First-principles data

1. LuAsO4 [I41/amd], temperature: 300: Boltzmann equation in PET-MAD, on a structure that the potential relaxed and DFT didn't mean lattice thermal conductivity κL at 300 K (BTE, machine learning potential) 9.52 W/(m K), κph at 300 K along the most thermally conductive direction, from the BTE using a machine learning potential (MLP) 12.17 W/(m K), lattice thermal conductivity along the least conductive direction at 300 K (BTE, machine-learned potential) 8.19 W/(m K), max-to-min anisotropy ratio of the phonon thermal conductivity at 300 K from BTE calculations with a machine-learned force field 1.49, orientation-averaged phonon thermal conductivity at 300 K excluding phonon-isotope scattering (BTE with MLIP force constants) 9.53 W/(m K), MLIP-BTE average phonon linewidth normalized by frequency at 300 K 1.42 %
2. Co8Mn3Si5 [Pm-3m]: DFT-r2SCAN largest atomic magnetic moment 3.19 μ_B, magnetization 1.15 T, Fermi-level spin polarization magnitude 100 %, E(lowest non-FM order) − E(FM) 90 meV per magnetic atom
3. NiPt3O4 [Cmmm]: r2SCAN+U (remark: the magnetic order is undecided) total magnetic moment per atom 0.19 μB per atom
4. SnMg3Li2S6 [C2/m]: DFT-HSE06 theoretical bandgap 1.98 eV
5. Au2RbPO4 [I-42d]: DFT-r2SCAN density 4.03 g/cc, E_compound − E_competing phases 159 meV atom⁻¹, cohesive energy of the solid 4.19 eV per atom
6. PdRhP [F-43m]: DFT-PBEsol volume 14.3 Å³/atom
7. NiMgO2 [P4/mmm], temperature: 300, grain: 20: Boltzmann equation in PET-OMat, on a structure that the potential relaxed and DFT didn't mean lattice thermal conductivity κL at 300 K (BTE, machine learning potential) 31.81 W/(m K), κph at 300 K along the most thermally conductive direction, from the BTE using a machine learning potential (MLP) 32.72 W/(m K), lattice thermal conductivity along the least conductive direction at 300 K (BTE, machine-learned potential) 29.97 W/(m K), max-to-min anisotropy ratio of the phonon thermal conductivity at 300 K from BTE calculations with a machine-learned force field 1.09, orientation-averaged phonon thermal conductivity at 300 K excluding phonon-isotope scattering (BTE with MLIP force constants) 33.02 W/(m K), MLIP-BTE average phonon linewidth normalized by frequency at 300 K 1.55 %
8. PtPdAg2S4 [C2/m], (10-1) facet: DFT-r2SCAN surface formation energy 0.55 J m-2
9. SrCa2Co3N3 [Pmmm]: DFT-r2SCAN largest atomic magnetic moment 1.46 μ_B, magnetization 0.00 T, E(lowest non-FM order) − E(FM) -278 meV per magnetic atom
10. Pb3Ba2O8 [C2/m]: DFT-r2SCAN compression modulus 87 GPa
11. VTiSrTl5S8 [P2_1]: r2SCAN+rVV10 volume 26.8 Å³/atom
12. Be8YbAs2P4 [Immm]: DFT-r2SCAN formation energy -0.43 eV per atom
13. Bi2ZnBa2 [Ibam]: r2SCAN+rVV10 formation energy -0.94 eV per atom
14. TlKCs2F6 [Fm-3m], (110) facet: r2SCAN+rVV10 surface formation energy 0.41 J m-2
15. InMoN2 [P3m1]: DFT-PBEsol formation energy -0.33 eV per atom
16. NiMnAs [P4/nmm]: DFT-r2SCAN total magnetic moment per atom 0.00 μB per atom
17. CuLa3O6 [P2/m]: strained cells' levels (r2SCAN, without spin-orbit coupling) valence-band deformation potential 1.4 eV
18. Al7ZnSc3Ge [P-1], (001) facet: DFT-r2SCAN surface formation energy 1.21 J m-2
19. MoIr2 [Pmmn]: DFT-r2SCAN total magnetic moment per atom 0.00 μB per atom
20. Ba2ErRuO6 [Fm-3m], (100) surface: DFT-r2SCAN (remark: may be polar) surface formation energy 1.17 J m-2
21. Mg3Zr4NbN8 [R-3m]: DFT-r2SCAN density 5.90 g/cc, E_compound − E_competing phases 53 meV atom⁻¹, cohesive energy of the solid 6.13 eV per atom, D(EF) 0.19 per eV per atom
22. BeAl4S7 [Cc]: DD-RSH-CAM theoretical bandgap 5.20 eV
23. Ta2AlGaNa4O10 [Cc]: DFT-r2SCAN density 5.32 g/cc, E_compound − E_competing phases 53 meV atom⁻¹, cohesive energy of the solid 5.70 eV per atom
24. CaNdO2 [I41/amd]: DFT-r2SCAN variation of reflectance R with polarisation at 633 nm 19 points, mean imaginary relative permittivity ε″ due to interband transitions in the 800–2500 nm range 1.2, volume-normalized absorption cross-section of a small spherical particle in water, averaged over λ = 700–1350 nm 10.8 μm² per μm³, volume-normalized absorption cross-section of a small spherical particle in water, averaged over λ = 400–700 nm 62.2 μm² per μm³